Q: What does r2SCAN give for a neutral $\mathrm{Ni_{Cu}}$ center in Ni$_2$CuAl$_2$ intermetallic (space group R3m, No. 160) (supercell of 35 atoms)?
A: The mean outward relaxation of the nearest neighbours around the defect is -0.021 Å and the greatest distance moved by any host atom is 0.038 Å.

Q: What does r2SCAN+D3(BJ) give for a neutral $\mathrm{Va_{Mo}}$ center in TiMoS$_2$Se$_2$ (space group P3m1, No. 156) (supercell of 24 atoms) (remark: doubtful: the cell, or its vacuum, may be too small for this result)?
A: The mean outward relaxation of the nearest neighbours around the defect is 0.052 Å and the greatest distance moved by any host atom is 0.485 Å.

Q: What does PBEsol give for a neutral $\mathrm{Va_{Br}}$ center (site 2 of 2) in titanium mercury bromide Ti$_2$HgBr$_4$ (space group C2/m, No. 12) (supercell of 28 atoms)?
A: The mean outward relaxation of the nearest neighbours around the defect is 0.051 Å and the greatest distance moved by any host atom is 0.110 Å.

Task: estimate the r2SCAN result for a neutral $\mathrm{Au_{Sc}}$ center in ScPdAuAg intermetallic (space group I$\bar{4}$m2, No. 119) (supercell of 32 atoms).
Answer: mean outward relaxation of the nearest neighbours around the defect 0.007 Å and greatest distance moved by any host atom 0.053 Å

Task: estimate the PBEsol result for a neutral $\mathrm{P_{Pt}}$ center in Y$_8$Pt$_3$PSe$_4$ (space group R$\bar{3}$m, No. 166) (supercell of 32 atoms).
Answer: mean outward relaxation of the nearest neighbours around the defect -0.026 Å and greatest distance moved by any host atom 0.041 Å

Task: estimate the r2SCAN+D3(BJ) result for a neutral $\mathrm{Se_{S}}$ center (site 2 of 5) in TiMo$_3$S$_5$Se$_3$ (space group Cm, No. 8) (supercell of 24 atoms).
Answer: mean outward relaxation of the nearest neighbours around the defect 0.039 Å and greatest distance moved by any host atom 0.042 Å

Q: What does PBEsol give for a neutral $\mathrm{Ga_{Al}}$ center in Sr$_3$Ga$_3$Al$_2$ intermetallic (space group P2$_1$/m, No. 11) (supercell of 32 atoms)?
A: The mean outward relaxation of the nearest neighbours around the defect is -0.001 Å and the greatest distance moved by any host atom is 0.036 Å.

Task: estimate the r2SCAN result for a neutral $\mathrm{Va_{Cu}}$ center in Ag$_2$CuAl intermetallic (space group P2/m, No. 10) (supercell of 32 atoms).
Answer: mean outward relaxation of the nearest neighbours around the defect 0.011 Å and greatest distance moved by any host atom 0.166 Å

Task: estimate the r2SCAN result for a neutral $\mathrm{Sc_{Hf}}$ center in scandium hafnium tantalum carbide Sc$_2$HfTaC$_4$ (space group P2/m, No. 10) (supercell of 32 atoms).
Answer: mean outward relaxation of the nearest neighbours around the defect 0.030 Å and greatest distance moved by any host atom 0.038 Å

Q: What does r2SCAN+D3(BJ) give for a neutral $\mathrm{Sb_{Bi}}$ center (site 1 of 3) in Bi$_3$SbSe$_3$Te$_3$ (space group Cm, No. 8) (supercell of 30 atoms)?
A: The mean outward relaxation of the nearest neighbours around the defect is -0.035 Å and the greatest distance moved by any host atom is 0.066 Å.

Task: estimate the r2SCAN result for a neutral Ca vacancy (13-fold site) in Ca5In2 (space group C2/c) (28-atom cell).
Answer: mean outward relaxation of the nearest neighbours around the defect -0.023 Å and greatest distance moved by any host atom 0.390 Å

Task: estimate the r2SCAN result for a neutral $\mathrm{Al_{As}}$ center in InAlAsSb (space group P3m1, No. 156) (supercell of 36 atoms).
Answer: mean outward relaxation of the nearest neighbours around the defect 0.035 Å and greatest distance moved by any host atom 0.145 Å